First-principles data

PBE0-D3(BJ) predicts that the gas-phase reaction LaCl2(NiPr2) → LaCl2 + NiPr2 has a d$_{reactant}$(La-N), leaving ligand of 2.221 Å, a Wiberg-Mayer bond order to the leaving group (total) of 1.04, a relaxed bond force constant k$_{relaxed}$ for the bond that dissociates of 200 N/m, a total Bader charge of the departing ligand in the reactant complex of -0.57 e and an unrelaxed electronic dissociation energy of 386 kJ mol⁻¹. PBE0-D3(BJ) predicts that the gas-phase reaction LaCl2(NEtMe) → LaCl2 + NEtMe has a d$_{reactant}$(La-N), leaving ligand of 2.203 Å, a Wiberg-Mayer bond order to the leaving group (total) of 1.10, a relaxed bond force constant k$_{relaxed}$ for the bond that dissociates of 222 N/m, a total Bader charge of the departing ligand in the reactant complex of -0.57 e and an unrelaxed electronic dissociation energy of 373 kJ mol⁻¹. PBE0-D3(BJ) predicts that the gas-phase reaction LaCp2(NMe2) → LaCp2 + NMe2 has a d$_{reactant}$(La-N), leaving ligand of 2.261 Å, a Wiberg-Mayer bond order to the leaving group (total) of 0.98, a relaxed bond force constant k$_{relaxed}$ for the bond that dissociates of 186 N/m, a total Bader charge of the departing ligand in the reactant complex of -0.64 e and an unrelaxed electronic dissociation energy of 337 kJ mol⁻¹. PBE0-D3(BJ) predicts that the gas-phase reaction La(triaz)3 → La(triaz)2 + triaz (triaz: 1,3-diisopropyltriazenido) has a d$_{reactant}$(La-N), leaving ligand of 2.511 Å, a Wiberg-Mayer bond order to the leaving group (total) of 0.96, a total Bader charge of the departing ligand in the reactant complex of -0.73 e and an unrelaxed electronic dissociation energy of 475 kJ mol⁻¹.